With r²SCAN, we obtain for a strontium substitutional on aluminum in YAG (Y3Al5O12) (Wyckoff 16a site, 6-fold coordinated by O, mean neighbour distance 1.92 Å) a Bader charge of the Sr atom (defect charge +1) of 1.56 e and a Bader charge of the Sr atom (defect charge -1) of 1.54 e.